Simulation summary

GeSn2S2Se4 (P3m1) (on the lattice of NbSn2S2Se4) was studied in r2SCAN+rVV10 (remark: without LO-TO splitting), where its top zone-centre optical mode equals 352 cm^-1.
Ca3ZnO (Pm-3m) was studied in SevenNet-0 (machine-learned potential) (remark: without LO-TO splitting), where its top zone-centre optical mode equals 213 cm^-1.